First-principles data

Formula	Symmetry	Method	Calculated least direct gap [eV]
monoclinic Al2HfSe5	#12	r²SCAN+rVV10	1.07
PtMoS4	P312	r²SCAN+rVV10	1.11
hexagonal PI3	#173	r²SCAN+rVV10	2.17
corundum-type Mg4Nb2O9	-	HSE06	5.27